DFT results

| formula | symmetry | theory | result |
|---|---|---|---|
| hexagonal LiDyGe | No. 189 | r2SCAN | density of states at the Fermi energy 0.039 per eV per atom |
| monoclinic YTe2 | No. 12 | r2SCAN+rVV10 | principal component of the electric field gradient at the yttrium site 1.15 ×10²¹ V/m²; ηQ(Y) 0.38 |
| trigonal Ba2Ti2F11 | No. 154 | r2SCAN+U | number of 5p electrons per barium atom in filled states 6.0; DOS-weighted average of E − E_VBM over occupied Ba 5p states -12.77 eV; number of 3d electrons per titanium atom in filled states 1.8; DOS-weighted average of E − E_VBM over occupied Ti 3d states -5.45 eV; number of 2p electrons per fluorine atom in filled states 5.6; DOS-weighted average of E − E_VBM over occupied F 2p states -5.80 eV |
| triclinic FeMo2Se4 | No. 2 | r2SCAN | hole effective mass at 21° from [10−1] 0.33 m_0; hole effective mass at 25° from [1−11] 0.61 m_0; mh* (18° from b*) 2.2 m_0 |
| triclinic FePtCl6·6H2O | No. 2 | r2SCAN+U+rVV10 | mean atoms-in-molecules (AIM) charge on Fe 1.57 e; mean atoms-in-molecules (AIM) charge on Pt 1.08 e; mean atoms-in-molecules (AIM) charge on O -1.24 e; mean atoms-in-molecules (AIM) charge on H 0.62 e; mean atoms-in-molecules (AIM) charge on Cl -0.44 e |
| α-PbO2-type MnF2 | - | r2SCAN+U | conduction-band density-of-states effective mass 0.52 m_0; effective density of states for electrons at T = 300 K 9.4e+18 cm⁻³; energy difference from the first conduction band to the next with the same spin 1.83 eV; effective mass of holes 9.7 m_0; effective hole mass for density of states calculations 15 m_0; effective density of states at the valence band edge at 300 K 1.5e+21 cm⁻³ |
| cubic PuPt5 | No. 216 | r2SCAN | density of states at the Fermi energy 0.85 per eV per atom |
| tetragonal Co2Pd | No. 139 | r2SCAN | Co–Co nearest-neighbor distance 2.45 Å; Pd–Pd nearest-neighbor distance 2.62 Å |
| Ba3Pt8Ga | R3m | r2SCAN | density of states at the Fermi energy 0.31 per eV per atom |
| monoclinic Na3In2CrO6 | No. 12 | r2SCAN+U | CBM effective mass 0.38 m_0 |
| orthorhombic Fe2Ru3Ir7 | No. 69 | r2SCAN | Ir–Ir nearest-neighbor distance 2.67 Å; closest Ru–Ir contact distance 2.67 Å; closest Fe–Ir contact distance 2.68 Å |
| TaMnSi | Amm2 | r2SCAN | maximum spin moment within an atomic sphere 2.56 μB; stabilization energy of the best altermagnetic state over the best competing magnetic state -31 meV per magnetic atom |
| Zr2CP | P63/mmc | r2SCAN | density of states at the Fermi energy 0.42 per eV per atom |
| tetragonal LaRh2B2 | No. 139 | r2SCAN | principal component of the electric field gradient at the lanthanum site -20.2 ×10²¹ V/m²; ηQ(La) 0.00; La quadrupolar coupling magnitude 101 MHz; frequency of the uppermost La NQR line 21.6 MHz; principal component of the electric field gradient at the rhodium site 8.15 ×10²¹ V/m²; ηQ(Rh) 0.00 |
| tetragonal La2AsO2 | No. 139 | r2SCAN | spectral reflectance R(λ) at 450 nm 16 %; spectral reflectance R(λ) at 550 nm 9 %; spectral reflectance R(λ) at 633 nm 13 %; spectral reflectance R(λ) at 650 nm 26 % |
| SrCa2YAu4 | R-3m | r2SCAN | principal component of the electric field gradient at the strontium site 0.33 ×10²¹ V/m²; ηQ(Sr) 0.00; Sr quadrupolar coupling magnitude 2.46 MHz; frequency of the uppermost Sr NQR line 0.410 MHz; principal component of the electric field gradient at the calcium site 0.38 ×10²¹ V/m²; ηQ(Ca) 0.00 |
| tetragonal URh2Si2 | No. 139 | r2SCAN | volumetric mass density 10.1 g/cm^3 |
| NaTlNpS3 | P21/m | r2SCAN+rVV10 | heat of formation -1.4 eV per atom |
| tetragonal AuGeSb2 | No. 122 | r2SCAN+rVV10 | ε2 at 3 eV excluding the intraband (Drude) term 13; ε2 at 5 eV excluding the intraband (Drude) term 7.0 |
| monoclinic La8CoRuPt2 | No. 10 | r2SCAN | principal component of the electric field gradient at the cobalt site 4.66 ×10²¹ V/m²; ηQ(Co) 0.73; Co quadrupolar coupling magnitude 47.3 MHz; frequency of the uppermost Co NQR line 9.57 MHz; principal component of the electric field gradient at the ruthenium site 8.27 ×10²¹ V/m²; ηQ(Ru) 0.50 |
| orthorhombic Cu6Zn5 | No. 71 | r2SCAN | closest Cu–Zn contact distance 2.44 Å |
| C9H3Co2FO6 | C2/c | HSE06 | calculated minimum direct band gap 4.30 eV |
| triclinic Mg(VO)4(PO4)4 | No. 1 | r2SCAN+U | electron effective mass along a 1.0 m_0 |
| monoclinic Ca4BiAsBr2 | No. 10 | r2SCAN+rVV10 | conduction-band density-of-states effective mass 0.46 m_0; effective density of states for electrons at T = 300 K 7.7e+18 cm⁻³; ΔE to next CB 0.00 eV; effective mass of holes 0.65 m_0; effective hole mass for density of states calculations 1.3 m_0; effective density of states at the valence band edge at 300 K 3.6e+19 cm⁻³ |